First-principles data

At the LC-ωPBE-D3(BJ)/SMD//B3LYP-D4 level, the oxidation of the Ge–Si bond in the SiGe cluster model Ge(GeH3)(SiH3)(OH)-SiH3 by H2O2 in aqueous solution (1 M etchant, +3 explicit H2O, multi-step oxidation) (remark: this method missed its lab check; no saddle was found, so a constrained structure stands in for it) shows a Gibbs energy at 25 °C of the second transition state, where the germanium–silicon bond breaks, referenced to infinitely separated reactants of 79.1 kJ/mol.
At the PBE0-D3(BJ)/SMD//B3LYP-D4 level, the oxidative attack of aqueous HO2⁻ on the Ge–Si bond of the Ge(GeH3)2(OH)–SiH3 cluster model of SiGe (1 M etchant, +3 explicit H2O, multi-step oxidation) (remark: this method missed its lab check; no saddle was found, so a constrained structure stands in for it) shows a Gibbs energy at 25 °C of the second transition state, where the germanium–silicon bond breaks, referenced to infinitely separated reactants of 24.7 kJ/mol.
According to DLPNO-CCSD(T)/CBS//B3LYP-D4 plus ωB97M-V/SMD solvation, the aqueous cleavage of the Si-O bond of Si(OH)2F-OSiH3 (a cluster model of SiO2) by water (3 further explicit waters, in pure water, associative path) (remark: this method missed its lab check; in ωB97M-V/SMD it lies below a neighboring minimum, so is no barrier from that side) has a Gibbs free energy of the second transition state (H transfer) relative to the separated reactants at 25 °C of 57.4 kJ/mol.
According to PBE0-D3(BJ)/SMD//B3LYP-D4, the hydrolytic cleavage of the Ge-Ge bond of GeF3-GeH3 in liquid water (cluster model for Ge) (associative pathway in pure water, 3 extra explicit H2O) (remark: this method missed its lab check; in ωB97M-V/SMD it lies below a neighboring minimum, so is no barrier from that side) has a Gibbs free energy of TS2 (Ge–O bond formation) relative to the separated reactants at 25 °C of 33.0 kJ/mol.
At the ωB97M-V/C-PCM//B3LYP-D4 level, aqueous-phase scission of the silicon–oxygen bond in Si(OH)3-OSiH3 (a molecular model for SiO2) by HF (4 extra explicit H2O, [etchant] = 1 M, associative pathway) (remark: this method missed its lab check; in ωB97M-V/SMD it lies below a neighboring minimum, so is no barrier from that side) shows a Gibbs free energy of the second transition state (H transfer) relative to the separated reactants at 25 °C of 44.4 kJ/mol and a G_rel of the 3rd TS (Si-O bond-breaking step, T = 25 °C, zero at isolated reactants) of 40.2 kJ/mol.
According to LC-ωPBE-D3(BJ)/SMD//B3LYP-D4, the hydrolytic scission of the Si–O linkage of Si(NHSiH3)2(OH)-OSiH3, a molecular model of silicon oxynitride, facilitated by H3PO4 in aqueous medium (3 extra explicit H2O, [etchant] = 1 M, associative pathway) (remark: this method missed its lab check; in ωB97M-V/SMD it lies below a neighboring minimum, so is no barrier from that side) has a Gibbs free energy of the second transition state (H transfer) relative to the separated reactants at 25 °C of 28.7 kJ/mol and a relative Gibbs energy of the third transition state (hydrogen transfer, 25 °C, separated reactants = 0) of 48.1 kJ/mol.
According to ωB97M-V/C-PCM//B3LYP-D4, the aqueous cleavage of the Si-N bond of Si(NH2)2F-NHSiH3 (a cluster model of silicon nitride) by water (helped by acetic acid) (3 extra explicit H2O, [etchant] = 1 M, associative pathway) (remark: this method missed its lab check; in ωB97M-V/SMD it lies below a neighboring minimum, so is no barrier from that side) has a Gibbs free energy of the second transition state (H transfer) relative to the separated reactants at 25 °C of 5.9 kJ/mol.
At the r²SCAN-D4/SMD//B3LYP-D4 level, the aqueous oxidation of the Ge-Si bond of Ge(SiH3)(OH)2-SiH3 (a cluster model of SiGe) by HO2⁻ (no further explicit waters, etchant at 1 mol/L, multistep oxidation) (remark: this method missed its lab check; no saddle was found, so a constrained structure stands in for it; with so few waters the separated reactants lie too high, so the etchant seems too reactive) shows a Gibbs energy at 25 °C of the second transition state, where the germanium–silicon bond breaks, referenced to infinitely separated reactants of -26.3 kJ/mol.
According to DLPNO-CCSD(T)/CBS//B3LYP-D4 plus ωB97M-V/SMD solvation, the aqueous cleavage of the Si-O bond of Si(OH)2F-OSi(OH)3 (a cluster model of SiO2) by HF2⁻ (3 further explicit waters, etchant at 1 mol/L, associative path) (remark: this method missed its lab check; in ωB97M-V/SMD it lies below a neighboring minimum, so is no barrier from that side) has a Gibbs free energy of the second transition state (H transfer) relative to the separated reactants at 25 °C of 20.8 kJ/mol.
At the r²SCAN-D4/SMD//B3LYP-D4 level, neutral Si–N hydrolysis of Si(NH2)2F-NHSiH3 (Si3N4 cluster model) in water (associative pathway in pure water, 4 extra explicit H2O) (remark: this method missed its lab check; in ωB97M-V/SMD it lies below a neighboring minimum, so is no barrier from that side) shows a Gibbs free energy of the second transition state (H transfer) relative to the separated reactants at 25 °C of 35.6 kJ/mol, a Gibbs free energy of TS3 (2 H transfers) relative to the separated reactants at 25 °C of 28.7 kJ/mol and a Gibbs free energy of TS5 (H transfer) relative to the separated reactants at 25 °C of 7.2 kJ/mol.
At the PBE0-D3(BJ)/SMD//B3LYP-D4 level, aqueous-phase B–O bond scission by H2O in the B(OH)F–OSi(OH)3 cluster model of borosilicate glass (associative pathway in pure water, 3 extra explicit H2O) (remark: this method missed its lab check; in ωB97M-V/SMD it lies below a neighboring minimum, so is no barrier from that side) shows a Gibbs free energy of the second transition state (H transfer) relative to the separated reactants at 25 °C of -1.0 kJ/mol and a relative Gibbs energy of the third transition state (hydrogen transfer, 25 °C, separated reactants = 0) of 14.0 kJ/mol.
According to ωB97M-V/C-PCM//B3LYP-D4, wet-chemical oxidation of the Ge–Ge bond in the germanium model GeF3-GeH3 with aqueous H2O2 as the oxidant (1 M etchant, +3 explicit H2O, multi-step oxidation) (remark: this method missed its lab check; the vibrations don't confirm a saddle) has a ΔG(TS2) vs. separated reactants (Ge–O formation, 2 H transfers, 25 °C) of 59.1 kJ/mol.
At the PBE0-D3(BJ)/SMD//B3LYP-D4 level, the aqueous cleavage of the Si-Si bond of SiH2(OH)-Si(SiH3)2GeH3 (a cluster model of SiGe) by F⁻ (3 further explicit waters, etchant at 1 mol/L, associative path) (remark: this method missed its lab check; in ωB97M-V/SMD it lies below a neighboring minimum, so is no barrier from that side; the vibrations don't confirm a saddle) shows a free energy of the second transition state (Si–Si bond breaking) with respect to the isolated reactants at 25 °C of 30.2 kJ/mol.
According to ωB97M-V/C-PCM//B3LYP-D4, HF2⁻ attack on cluster-modeled low-k organosilicate (Si(CH3)3-OSiH3) in water with Si-O bond rupture (3 extra explicit H2O, [etchant] = 1 M, associative pathway) (remark: this method missed its lab check; in ωB97M-V/SMD it lies below a neighboring minimum, so is no barrier from that side) has a Gibbs free energy ΔG at 25 °C of the second transition state, in which the Si–O bond breaks and H is transferred, referenced to infinitely separated reactants of 84.5 kJ/mol.
At the PBE0-D3(BJ)/SMD//B3LYP-D4 level, the aqueous cleavage of the Si-O bond of Si(OH)2-O in the ring Si(OH)2O(SiH2O)4 (a cluster model of SiO2) by water (helped by H3PO4) (3 further explicit waters, etchant at 1 mol/L, associative path) (remark: this method missed its lab check; in ωB97M-V/SMD it lies below a neighboring minimum, so is no barrier from that side) shows a Gibbs free energy of the second transition state (H transfer) relative to the separated reactants at 25 °C of 82.4 kJ/mol.
According to LC-ωPBE-D3(BJ)/SMD//B3LYP-D4, the wet-etch reaction in which aqueous OH⁻ breaks the Ge-Ge bond of germanium modeled as a GeH2F-GeH3 cluster (3 extra explicit H2O, [etchant] = 1 M, associative pathway) (remark: this method missed its lab check; no saddle was found, so a constrained structure stands in for it) has a free energy of the second transition state (Ge–Ge bond breaking) with respect to the isolated reactants at 25 °C of 88.7 kJ/mol.
According to LC-ωPBE-D3(BJ)/SMD//B3LYP-D4, the splitting of Si(OSiH3)2(OH)-OSiH3 (model cluster for SiO2) at its Si–O bond by aqueous HF with two etchant molecules taking part (associative mechanism, 3 additional explicit waters, preformed etchant complex at 1 mol/L) (remark: this method missed its lab check; in ωB97M-V/SMD it lies below a neighboring minimum, so is no barrier from that side) has a Gibbs free energy of the second transition state (H transfer) relative to the separated reactants at 25 °C of 50.8 kJ/mol and a G_rel of the 3rd TS (Si-O bond-breaking step, T = 25 °C, zero at isolated reactants) of 51.6 kJ/mol.
According to ωB97M-V/C-PCM//B3LYP-D4, the aqueous cleavage of the Ge-O bond of GeH2(GeH3)-OH (a cluster model of germanium) by HF with H3O⁺ (associative mechanism, 3 additional explicit waters, preformed etchant complex at 1 mol/L) (remark: this method missed its lab check; no saddle was found, so a constrained structure stands in for it) has a Gibbs energy at 25 °C of the second transition state, where the germanium–oxygen bond breaks, referenced to infinitely separated reactants of 28.0 kJ/mol.
At the ωB97M-V/SMD//B3LYP-D4 level, the aqueous cleavage of the Si-Br bond of Si(SiH3)3-Br (a cluster model of silicon after a halogen's etch) by H3PO4 (3 further explicit waters, etchant at 1 mol/L, associative path) (remark: this method missed its lab check; no saddle was found, so a constrained structure stands in for it) shows a Gibbs energy at 25 °C of the second transition state, where the silicon–bromine bond breaks, referenced to infinitely separated reactants of 49.7 kJ/mol.
According to r²SCAN-D4/SMD//B3LYP-D4, OH⁻ attack on a SiH2(OH)-GeH3 cluster representing SiGe with Si–Ge bond rupture in aqueous medium (3 extra explicit H2O, [etchant] = 1 M, associative pathway) (remark: this method missed its lab check; in ωB97M-V/SMD it lies below a neighboring minimum, so is no barrier from that side) has a Gibbs energy at 25 °C of the second transition state, where the silicon–germanium bond breaks, referenced to infinitely separated reactants of 4.8 kJ/mol.
At the r²SCAN-D4/SMD//B3LYP-D4 level, the aqueous cleavage of the Si-N bond of Si(NH2)2(OH)-NHSiH3 (a cluster model of silicon nitride) by HF2⁻ (3 further explicit waters, etchant at 1 mol/L, associative path) (remark: this method missed its lab check; in ωB97M-V/SMD it lies below a neighboring minimum, so is no barrier from that side) shows a Gibbs free energy of the second transition state (H transfer) relative to the separated reactants at 25 °C of 23.3 kJ/mol, a relative Gibbs energy of the third transition state (hydrogen transfer, 25 °C, separated reactants = 0) of 26.6 kJ/mol and a G(TS4) − G(separated reactants) for Si-N cleavage at 25 °C of -2.4 kJ/mol.
At the r²SCAN-D4/SMD//B3LYP-D4 level, aqueous-phase B–O hydrolysis of the borosilicate glass model BF2–OSi(OH)3 with H3O⁺ as the acid (3 extra explicit H2O, [etchant] = 1 M, associative pathway) (remark: this method missed its lab check; in ωB97M-V/SMD it lies below a neighboring minimum, so is no barrier from that side; probably too high, as the hydronium must stay beside the bond) shows a Gibbs free energy of the second transition state (H transfer) relative to the separated reactants at 25 °C of -0.2 kJ/mol.
At the PBE0-D3(BJ)/SMD//B3LYP-D4 level, the aqueous cleavage of the Sn-O bond of Sn(OH)2F-OSn(OH)3 (a cluster model of SnO2) by HF (3 further explicit waters, etchant at 1 mol/L, a path on which the metal first binds the new group) (remark: this method missed its lab check; no saddle was found, so a constrained structure stands in for it; includes the metal's uptake of water; the metal may hold too few waters; forms with a further bridge, which can be much lower, were left out) shows a Gibbs energy at 25 °C of the second transition state, where the tin–oxygen bond breaks, referenced to infinitely separated reactants of -46.6 kJ/mol.
According to PBE0-D3(BJ)/SMD//B3LYP-D4, the aqueous cleavage of the Si-H bond of SiH(SiH3)2-H (a cluster model of silicon) by two HF (associative mechanism, 3 additional explicit waters, preformed etchant complex at 1 mol/L) (remark: this method missed its lab check; in ωB97M-V/SMD it lies below a neighboring minimum, so is no barrier from that side) has a free energy of the Si–H cleavage/H-transfer transition state TS2 at 25 °C relative to the reactants at infinite separation of 87.9 kJ/mol.
According to r²SCAN-D4/SMD//B3LYP-D4, Si-Cl bond breaking in SiH3-Cl (etchant: HF, solvent: water) (3 extra explicit H2O, [etchant] = 1 M, associative pathway) (remark: this method missed its lab check; no saddle was found, so a constrained structure stands in for it) has a Gibbs energy at 25 °C of the second transition state, where the silicon–chlorine bond breaks, referenced to infinitely separated reactants of 40.0 kJ/mol.
At the PBE0-D3(BJ)/SMD//B3LYP-D4 level, the aqueous cleavage of the Si-N bond of Si(NH2)3-NH2 (a cluster model of silicon nitride) by HF with H3PO4 (3 further explicit waters, etchant at 1 mol/L, its parts already together, associative path) (remark: this method missed its lab check; in ωB97M-V/SMD it lies below a neighboring minimum, so is no barrier from that side) shows a Gibbs free energy of the second transition state (H transfer) relative to the separated reactants at 25 °C of -95.7 kJ/mol.
At the r²SCAN-D4/SMD//B3LYP-D4 level, the wet-etch step in which HF and H3O⁺ in water jointly break the Si-O bond of the SiO2 cluster model Si(OSiH3)3-OH (associative mechanism, 3 additional explicit waters, preformed etchant complex at 1 mol/L) (remark: this method missed its lab check; in ωB97M-V/SMD it lies below a neighboring minimum, so is no barrier from that side) shows a Gibbs free energy of the second transition state (H transfer) relative to the separated reactants at 25 °C of 40.4 kJ/mol.
According to LC-ωPBE-D3(BJ)/SMD//B3LYP-D4, aqueous Si–Si hydrolysis of the silicon model cluster Si(SiH3)2(OH)–SiH3 (associative pathway in pure water, 4 extra explicit H2O) (remark: this method missed its lab check; in ωB97M-V/SMD it lies below a neighboring minimum, so is no barrier from that side) has a Gibbs free energy of the second transition state (H transfer) relative to the separated reactants at 25 °C of 104.6 kJ/mol and a Gibbs energy ΔG of the 2-fold H-transfer transition state TS4 referenced to the separate reactants at 25 °C of 104.4 kJ/mol.
At the ωB97M-V/SMD//B3LYP-D4 level, the aqueous oxidation of the Si-H bond of Si(OSiH3)3-H (a cluster model of silicon's native oxide) by H2O2 with F⁻ (1 mol dm⁻³ preassociated etchant, 3 further water molecules treated explicitly, oxidation in more than one elementary step) (remark: this method missed its lab check; probably too high, as this functional overestimates saddles with a long O-O bond) shows a Gibbs energy of the second transition state relative to the separated reactants (H-O forms, Si-H breaks, O-O breaks and 2 H transfers, 25 °C) of 114.0 kJ/mol.
At the ωB97M-V/SMD//B3LYP-D4 level, the aqueous cleavage of the Ge-S bond of GeH2(OH)-SGeH3 (a cluster model of GeS2) by water (3 further explicit waters, in pure water, associative path) (remark: this method missed its lab check; no saddle was found, so a constrained structure stands in for it) shows a Gibbs energy at 25 °C of the second transition state, where the germanium–sulfur bond breaks, referenced to infinitely separated reactants of 95.1 kJ/mol.
At the ωB97M-V/C-PCM//B3LYP-D4 level, the cleavage by aqueous HF of the Si-O bond of the Si(OH)2-O unit in cyclic Si(OH)2O(SiH2O) (a model cluster for strained SiO2) (3 extra explicit H2O, [etchant] = 1 M, associative pathway) (remark: this method missed its lab check; in ωB97M-V/SMD it lies below a neighboring minimum, so is no barrier from that side) shows a Gibbs free energy ΔG at 25 °C of the second transition state, in which the Si–O bond breaks and H is transferred, referenced to infinitely separated reactants of -24.7 kJ/mol.
At the r²SCAN-D4/SMD//B3LYP-D4 level, the aqueous cleavage of the Si-N bond of Si(NH2)3-N(SiH3)2 (a cluster model of silicon nitride) by water (helped by H2PO4⁻) (3 further explicit waters, etchant at 1 mol/L, associative path) (remark: this method missed its lab check; in ωB97M-V/SMD it lies below a neighboring minimum, so is no barrier from that side) shows a Gibbs free energy of the second transition state (H transfer) relative to the separated reactants at 25 °C of -3.3 kJ/mol.